DFT-r2SCAN predicts that tetragonal HfTiRh (I4mm) has a mean imaginary part of the interband dielectric function from 800 to 2500 nm of 41.
DFT-r2SCAN gives monoclinic Cs2UO2F4 (C2/m) a 5p orbital population per Cs atom (occupied states) of 5.9, a DOS-weighted average of E − E_VBM over occupied Cs 5p states of -5.58 eV, a 6d orbital population per U atom (occupied states) of 1.6, a DOS-weighted average of E − E_VBM over occupied U 6d states of -3.02 eV, a 5f orbital population per U atom (occupied states) of 2.6 and a DOS-weighted average of E − E_VBM over occupied U 5f states of -1.52 eV.
DFT-r2SCAN gives cubic Mn4AuS8 (F-43m) a Js of 0.62 T and a spin polarization P at the Fermi energy of 99 %.
DFT-r2SCAN gives tetragonal YTi4Ir5 (P4/mmm) an unscreened plasma frequency of 3.67 eV, a root mean square (RMS) electron velocity on the Fermi surface of 3.21 ×10⁵ m/s, a λ × ρ0 of 12.6 ×10⁻¹⁶ Ω m², an ωp,min of 1.56 eV, a plasma frequency along the direction where it is highest of 4.36 eV and a resistivity scaling figure of merit ρλ for the best axis of 8.97 ×10⁻¹⁶ Ω m².
DFT-HSE06 gives monoclinic ZrSnGe2O7 (C2) a calculated electronic band gap of 4.11 eV.
DFT-r2SCAN gives tetragonal ScHf2Pt9 (P4/mmm) a volume-specific absorption cross-section σ_abs/V of a small sphere in H₂O (400–700 nm) of 6.8 μm²/μm³ and a volume-specific absorption cross-section σ_abs/V of a small sphere in H₂O (700–1350 nm) of 2.2 μm²/μm³.
r2SCAN + SOC predicts that hexagonal NaCaSb (P-62m) has a valence-band spin splitting Δv of 0.00 meV and a conduction band spin-splitting energy of 0.00 meV.
r2SCAN+rVV10 gives K3Ge2I7 (I4/mmm) a ⟨q_Bader⟩(K) of 0.87 e, a ⟨q_Bader⟩(Ge) of 0.73 e and a ⟨q_Bader⟩(I) of -0.58 e.
DFT-r2SCAN gives TiNiAuZn (F-43m) a wavelength at the reflectance minimum of 500 nm and a reflectance at the dip of 46 %.
DFT-HSE06 gives monoclinic CsScCrCl6 (C2) a calculated min. direct gap of 3.31 eV.
DFT-r2SCAN gives tetragonal Rh3Al (I4/mmm) a CIELAB lightness of 84, an a* (CIELAB colour) of 3, a CIELAB b* of 1 and a C*ab of 3.
DFT-r2SCAN predicts that Pa2CoC2 (I4/mmm) has a (ρλ)_max (worst transport axis) of 57.6 ×10⁻¹⁶ Ω m².